Computed values

Formula  Symmetry  Case  Functional  Remark  Result
Cr₄VWS₁₂  Amm2, no. 38  double counting: fixed, bands: pbesol, kelvin: 600  PBEsol+DMFT at 600 K with a fixed double counting, paramagnetic  -  Eg (DMFT, paramagnetic) 0.0 eV; DMFT mass enhancement 1/Z 1.53; linear specific-heat coefficient γ (DMFT, per f.u.) 18.8 mJ/(mol K²); local magnetic moment at long times in dynamical mean-field theory 0.57 μ_B; maximum root-mean-square z component of the instantaneous local moment in DMFT 2.06 μ_B
Mn2Ni3Si3  Cmcm  -  r²SCAN  -  net magnetization 0.00 μB/atom
NaTiSe2  R-3m  -  r²SCAN  the magnetic order is undecided  net magnetization 0.00 μB/atom
Ga₂TiO₄Se  Pbcm, no. 57  -  r2SCAN+U+rVV10  -  net magnetization 0.00 μB/atom
Ra₆Bi₂O₁₁  C2/c, no. 15  -  r²SCAN  -  ΔHf -2.20 eV/atom
LaPtNbO₆  Pc, no. 7  -  r²SCAN  -  atomic volume 12.8 Å³/atom
CsCl-type RhZn  -  reaction: release_Zn  the RPA on a reaction (on r2SCAN's orbitals)  -  ΔE_rxn (RPA) for loss of Zn(s) 0.84 eV per Zn atom
V4MnFe2  P4/mmm  -  r²SCAN  -  atomic volume 12.8 Å³/atom
ScSbF₆  P2₁, no. 4  -  r2SCAN+rVV10  -  atomic volume 14.9 Å³/atom
Lu₃CuO₅  Pnma, no. 62  -  r²SCAN  -  ΔHf -3.26 eV/atom
Ni₂VSb  P6₃/mmc, no. 194  -  r²SCAN  -  density 8.43 g/cm3; formation energy ΔEcp relative to the most competing phases 131 meV/atom; cohesive energy per atom 4.25 eV/atom; total density of states (TDOS) at EF 0.54 per eV per atom
Hg₂MnF₆  C2/c, no. 15  -  r2SCAN+U+rVV10  -  site magnetic moment (max.) 3.25 μ_B; Js 0.00 T; magnetic energy difference ΔE = E_other − EFM (lowest-energy other order) -10 meV per magnetic atom
BiWO₄  P1̄, no. 2  -  r2SCAN+U  -  atomic volume 13.5 Å³/atom
Cu2Ge2O5  P2/m  -  r²SCAN  -  ΔHf -1.33 eV/atom
Ga₃Te₂  P3̄m1, no. 164  -  r2SCAN+rVV10  -  atomic volume 28.3 Å³/atom
La₂NiSnS₆  P3̄m1, no. 164  -  r2SCAN+rVV10  -  density 4.54 g/cm3; formation energy ΔEcp relative to the most competing phases 358 meV/atom; cohesive energy per atom 4.73 eV/atom; total density of states (TDOS) at EF 0.28 per eV per atom
FeCoAs  F-43m  -  r²SCAN  -  bulk modulus 167 GPa
AlVO3  R3c  -  r2SCAN+U  -  density 4.48 g/cm3
Fe3Co4In  Im-3m  -  GGA-PBEsol  -  density 9.01 g/cm3; formation energy ΔEcp relative to the most competing phases 125 meV/atom; total density of states (TDOS) at EF 0.51 per eV per atom
NaScGaZr₂N₅  P3m1, no. 156  -  r²SCAN  -  net magnetization 0.00 μB/atom
La₃V₄O₁₂  I4/mmm, no. 139  -  r²SCAN  -  atomic volume 11.9 Å³/atom
WFeBi₂  P3m1, no. 156  -  r2SCAN+rVV10  the magnetic order is undecided  site magnetic moment (max.) 2.98 μ_B; Js 0.32 T; magnitude of the spin polarization at the Fermi level 27 %; magnetic energy difference ΔE = E_other − EFM (lowest-energy other order) 0.0 meV per magnetic atom
CoMnFe₂V₂O₁₀  Pmc2₁, no. 26  -  r2SCAN+U  -  site magnetic moment (max.) 3.94 μ_B; Js 0.11 T; magnetic energy difference ΔE = E_other − EFM (lowest-energy other order) -81.2 meV per magnetic atom
LaCoInO₅  Pnma, no. 62  -  r2SCAN+U  -  density 6.04 g/cm3; formation energy ΔEcp relative to the most competing phases 170 meV/atom; total density of states (TDOS) at EF 0.11 per eV per atom